Within r2SCAN+rVV10, KSb2Se4 (P-1) is found to have a mean electron mass of 0.63 m_e.

Within r2SCAN+U, Ba2UCmO6 (Fm-3m) is found to have a mean electron mass of 2.30 m_e.